Calculations on OH⁻-mediated Ge–Si bond scission in the SiGe model cluster Ge(SiH3)(OH)2-SiH3 in water (with 6 extra explicit water molecules and 1 M etchant, via an associative route) with LC-ωPBE-D3(BJ)/SMD//B3LYP-D4 (remark: this method missed its lab check) yield a Gibbs energy ΔG of the post-reactive complex relative to the reactants at infinite separation (25 °C) of -22.9 kJ mol⁻¹. Calculations on the reaction of the SiCN model cluster Si(CH3)2(NH2)-NHSiH3 with two molecules of HF in water that breaks the Si–N bond (explicit solvation by 3 extra waters, 1 molar etchant in preassociated form, associative channel) with LC-ωPBE-D3(BJ)/SMD//B3LYP-D4 (remark: this method missed its lab check) yield a Gibbs energy ΔG of the post-reactive complex relative to the reactants at infinite separation (25 °C) of -70.9 kJ mol⁻¹. With LC-ωPBE-D3(BJ)/SMD//B3LYP-D4, we obtain for the aqueous cleavage of the B-O bond of BF2-OSi(OH)3 (a cluster model of borosilicate glass) by H3PO4 with H3O⁺ (3 further explicit waters, etchant at 1 mol/L, its parts already together, associative path) (remark: this method missed its lab check) a Gibbs energy ΔG of the post-reactive complex relative to the reactants at infinite separation (25 °C) of -9.5 kJ mol⁻¹. With LC-ωPBE-D3(BJ)/SMD//B3LYP-D4, we obtain for the aqueous cleavage of the Zr-N bond of ZrF3-NH2 (a cluster model of the oxidised surface of a nitride of Zr) by H2O2 (keeping its O-O bond) (3 further explicit waters, etchant at 1 mol/L, a path on which the metal first binds the new group) (remark: this method missed its lab check; includes the metal's uptake of water; the metal may hold too few waters) a Gibbs energy ΔG of the post-reactive complex relative to the reactants at infinite separation (25 °C) of -160.9 kJ mol⁻¹. With PBE0-D3(BJ)/SMD//B3LYP-D4, we obtain for In–P bond cleavage in In(OH)2(H2O)-PH2 (a cluster model of InP) by HF in aqueous solution (explicit solvation by 4 further H2O, 1 mol dm⁻³ etchant, mechanism in which the metal first coordinates the new ligand) (remark: this method missed its lab check; includes the metal's uptake of water; the metal may hold too few waters) a Gibbs energy ΔG of the post-reactive complex relative to the reactants at infinite separation (25 °C) of 12.4 kJ mol⁻¹. With r2SCAN-D4/SMD//B3LYP-D4, we obtain for Si–Ge bond cleavage in Si(GeH3)(OH)2-GeH3 (a cluster model of SiGe) by HF in aqueous solution (with 6 extra explicit water molecules and 1 M etchant, via an associative route) (remark: this method missed its lab check) a Gibbs energy ΔG of the post-reactive complex relative to the reactants at infinite separation (25 °C) of -91.7 kJ mol⁻¹. With LC-ωPBE-D3(BJ)/SMD//B3LYP-D4, we obtain for the aqueous cleavage of the Si-N bond of Si(NH2)(OH)2-NH2 (a cluster model of silicon nitride) by OH⁻ with N(CH3)4⁺ (3 further explicit waters, etchant at 1 mol/L, its parts already together, associative path) (remark: this method missed its lab check) a Gibbs energy ΔG of the post-reactive complex relative to the reactants at infinite separation (25 °C) of -52.1 kJ mol⁻¹. With ωB97M-V/SMD//B3LYP-D4, we obtain for W–O bond cleavage in WO2(OH)-OWO2OH (a cluster model of WO3) by HF in aqueous solution (explicit solvation by 3 further H2O, 1 mol dm⁻³ etchant, mechanism in which the metal first coordinates the new ligand) (remark: this method missed its lab check; includes the metal's uptake of water; the metal may hold too few waters; forms with a further bridge, which can be much lower, were left out) a Gibbs energy ΔG of the post-reactive complex relative to the reactants at infinite separation (25 °C) of -34.1 kJ mol⁻¹. With DLPNO-CCSD(T)/CBS//B3LYP-D4 plus ωB97M-V/SMD solvation, we obtain for water-induced Si–O bond scission in aqueous Si(OH)F2-OSiH3 (a molecular model of SiO2) (neat H₂O, associative path, 2 added explicit H₂O) (remark: this method missed its lab check) a Gibbs energy ΔG of the post-reactive complex relative to the reactants at infinite separation (25 °C) of 23.3 kJ mol⁻¹. With ωB97M-V/SMD//B3LYP-D4, we obtain for Si–O bond cleavage in Si(OH)2F-OSiH3 (a cluster model of SiO2) by HF in aqueous solution (with 6 extra explicit water molecules and 1 M etchant, via an associative route) (remark: this method missed its lab check) a Gibbs energy ΔG of the post-reactive complex relative to the reactants at infinite separation (25 °C) of 17.9 kJ mol⁻¹. Calculations on the breaking of the Al-O bond in a cluster model of Al2O3, Al(OH)F(H2O)-OAl(OH)2(H2O), by aqueous H2O2 along a pathway that preserves the latter's O-O bond (explicit solvation by 3 further H2O, 1 mol dm⁻³ etchant, mechanism in which the metal first coordinates the new ligand) with LC-ωPBE-D3(BJ)/SMD//B3LYP-D4 (remark: this method missed its lab check; includes the metal's uptake of water; the metal may hold too few waters; forms with a further bridge, which can be much lower, were left out) yield a Gibbs energy ΔG of the post-reactive complex relative to the reactants at infinite separation (25 °C) of 4.2 kJ mol⁻¹. Calculations on the aqueous cleavage of the Si-O bond of Si(OH)F2-OH by HF with HCl (3 further explicit waters, etchant at 1 mol/L, its parts already together, associative path) with ωB97M-V/C-PCM//B3LYP-D4 (remark: this method missed its lab check) yield a Gibbs energy ΔG of the post-reactive complex relative to the reactants at infinite separation (25 °C) of 1.1 kJ mol⁻¹. With LC-ωPBE-D3(BJ)/SMD//B3LYP-D4, we obtain for aqueous oxalic acid attack breaking the Al-O bond of Al(OH)2(H2O)-OAl(OH)2(H2O) (Al2O3 cluster model) (explicit solvation by 3 further H2O, 1 mol dm⁻³ etchant, mechanism in which the metal first coordinates the new ligand) (remark: this method missed its lab check; includes the metal's uptake of water; the metal may hold too few waters; forms with a further bridge, which can be much lower, were left out) a Gibbs energy ΔG of the post-reactive complex relative to the reactants at infinite separation (25 °C) of -92.7 kJ mol⁻¹. Calculations on the reaction of Zr(OH)F2–OZr(OH)3 (model compound for ZrO2) with HF and the H3O⁺ ion that cleaves the Zr–O linkage in water (reactants plus 3 explicit H2O, preformed etchant complex conc. 1 M, incoming group attaches to the metal first) with r2SCAN-D4/SMD//B3LYP-D4 (remark: this method missed its lab check; includes the metal's uptake of water; the metal may hold too few waters; forms with a further bridge, which can be much lower, were left out) yield a Gibbs energy ΔG of the post-reactive complex relative to the reactants at infinite separation (25 °C) of -146.3 kJ mol⁻¹.